Computed values

Within PBEsol, Ca4Nb4Sn3Ge (Amm2) is found to have a formation energy of -0.37 eV/atom.